First-principles data

GaAlO3 [R3c], at 2.5 GPa
functional: GGA-PBEsol
lattice parameter a: 4.872 Å
unit-cell parameter c: 13.14 Å
mass density: 5.337 g/cc
average distance from each atom to its closest neighbor: 1.878 Å
shortest Ga–neighbor distance in the first coordination shell: 1.909 Å
longest Ga bond length in the first coordination shell: 2.084 Å